triclinic N3 Zr4 (P-1), P replacing N (PN) (site 1 of 2), 1 in 12 by PBEsol => density of states within about 0.4 eV of the Fermi level 0.382 states/eV per atom
hexagonal Ga1 Mg1 Sc1 (P6<sub>3</sub>/mmc), neutral missing Ga atom (VGa), 36-atom cell by BEEF-vdW => density of states within about 0.4 eV of the Fermi level 0.445 states/eV per atom